Calculated properties

amorphous InGaZnO4, O atom (neighbours Ga at 1.83 Å (which has 4 O), Ga at 1.85 Å (3 O), Zn at 2.09 Å (5 O); 3.67 Å from the defect) at an O vacancy (charge +1; the missing O was bonded to 1 In and 3 Ga; nearest metals Ga at 2.0 Å, Ga at 2.3 Å, Ga at 2.4 Å, In at 2.5 Å and Ga at 3.7 Å) by LAK on r2SCAN geometries (remark: not checked against measurements; a learned potential made the glass; it may ionize in a larger cell; this form is never the stable one in HSE06) => isotropic ¹⁷O hyperfine coupling -55.2 MHz, principal ¹⁷O hyperfine value (smallest in size) -46.4 MHz, principal ¹⁷O hyperfine value (middle in size) -46.5 MHz, principal ¹⁷O hyperfine value (largest in size) -72.6 MHz
2,2,6,6-tetramethyl-3,5-heptanedione (enol) adsorbed on Ru(0001), with a quarter layer of O in hcp hollows (2×2), coverage 0.57 per nm², intact by r2SCAN+rVV10 => shortest bond from adsorbate O to surface Ru 2.48 Å, shortest bond from adsorbate H to surface Ru 2.04 Å, largest change in C-H bond length on adsorption 0.031 Å, largest change in C-O bond length on adsorption 0.019 Å, largest change in C-C bond length on adsorption -0.015 Å
a-SiO₂ with a surface OH coverage of 4.1 per nm², reaction O-H* + MoCl5 → O-MoCl4* + HCl at a full inhibitor layer of (dimethylamino)trimethylsilane (bound by SiMe3(NMe2) + H* → SiC3H9* + C2H7N; 2.8 per nm²), 1.45 nm² cell, gas at 10 Pa by transition-state theory on optB88-vdW//r2SCAN+rVV10 (remark: not checked against measurements; an unconfirmed saddle; one patch of a glass that a learned potential made; the separated products may be too high; the slab has a lower form; with estimated vibrations) => log10 of the net rate per site in s⁻¹, ignoring competing reactions (250 °C) -16.3, log10 of the net rate per site in s⁻¹, ignoring competing reactions (400 °C) -12.8, log10 of the net rate per site in s⁻¹, ignoring competing reactions (550 °C) -10.5
Ni-doped Mo(110) (one substitutional dopant, site 2.1 Å below the surface) by r2SCAN+rVV10 on rescaled rev-vdW-DF2 geometries (remark: the same calculation in rev-vdW-DF2 missed its lab check on pure metals) => substitution energy (Ni taken from ferromagnetic solid Ni, Mo returned to solid Mo) 0.93 eV, segregation energy (from the like site 4.4 Å deep, negative if this site is favored) -0.07 eV
EtSH adsorbed on chlorinated monoclinic HfO2(-111), with 2.3 terminal Cl and 6.9 bridging Cl per nm², coverage 0.76 per nm², intact by r2SCAN+rVV10 => shortest hydrogen bond (S-H···Cl, from the adsorbate's H to the acceptor) 2.58 Å